## low-cristobalite SiO₂(101) carrying 4.9 single (Q³) SiOH groups per 100 Å², reaction O-InEt2* + NH3 → O-InEt(NH2)* + C2H6 (co-reactant's ligand exchange; following O-H* + InEt3 → O-InEt2* + C2H6; the grafted In is bonded to one O and one OH of the surface), simulation cell of area 1.63 nm²
transition-state theory on rev-vdW-DF2//r²SCAN+rVV10 results
remark: r2SCAN+rVV10 missed its lab check on barriers; a lower path may exist
base-10 log of the elementary-step rate constant, in s⁻¹, from the adsorbed initial state at 300 °C: 4.1
base-10 log of the elementary-step rate constant, in s⁻¹, from the adsorbed initial state at 400 °C: 5.4

## hydrogen-passivated (2×1) reconstruction of the silicon (001) surface, outside the reaction site, reaction P(SiH3)3(g) → P(SiH3)2* + SiH3* (dissociative adsorption) at neighbouring atoms of two dimers in one row (bare Si and bare Si), surface supercell of 2.36 nm²
transition-state theory on ωB97M-V//r²SCAN+rVV10 results
remark: r2SCAN+rVV10 missed its lab check on barriers; a lower path may exist
log10[k(400 °C)/s⁻¹], starting from the adsorbed state: 11.1
log10[k(600 °C)/s⁻¹], starting from the adsorbed state: 11.5
log10[k(800 °C)/s⁻¹], starting from the adsorbed state: 11.7
log10[k(1000 °C)/s⁻¹], starting from the adsorbed state: 11.8

## β-Si3N4(0001) with 6.0 NH2 and 6.0 NH per nm², reaction N-H* + N-Ti(OiPr)3* → (N)2Ti(OiPr)2* + iPrOH (later ligand exchange; following N-H* + Ti(OiPr)4 → N-Ti(OiPr)3* + iPrOH; the grafted Ti is bonded to one NH of the surface), 1.50 nm² cell
transition-state theory on r²SCAN+rVV10 results
remark: this method missed its lab check on barriers; may be largely strain; the products lie above the transition state
log10 of the first-order rate constant for barrier crossing in 1/s at 100 °C: -2.1
log10 of the first-order rate constant for barrier crossing in 1/s at 200 °C: 0.9
log10 of the first-order rate constant for barrier crossing in 1/s at 300 °C: 2.8
log10 of the first-order rate constant for barrier crossing in 1/s at 400 °C: 4.2

## Ge(100)-(2×1) with H-Ge-Ge-H surface dimers, reaction Ge-H* + GaMe3 → Ge-GaMe2* + CH4 (ligand exchange on a hydrogen-ended surface), surface supercell of 1.28 nm²
transition-state theory on ωB97M-V//r²SCAN+rVV10 with a CCSD(T) cluster correction results
remark: not checked against measurements
log10[k(300 °C)/s⁻¹], starting from the adsorbed state: 2.6
log10[k(400 °C)/s⁻¹], starting from the adsorbed state: 4.1